At the transition-state theory on rev-vdW-DF2//r²SCAN+rVV10 (no better than guessing on published processes) level, the initial uptake of MoCl5 after the inhibitor butylphosphonic acid (100 Pa; a full layer wherever it stays) on bare Ru(0001) versus amorphous SiO2 with 4.1 OH per nm² (precursor at 10 Pa) (remark: this method missed its lab check on sticking probabilities; first steps on ideal surfaces, not a film's selectivity; one patch of a glass that a learned potential made; the limits are for a further step that takes 1 s or no time; the slab has a lower form; this approach missed its lab check on selectivity; uptake on SiO2 is rough) shows a lower limit of log10 of the uptake rate on Ru(0001) over that on SiO2 (250 °C) of -27.8 and a upper limit of log10 of the uptake rate on Ru(0001) over that on SiO2 (250 °C) of 5.7.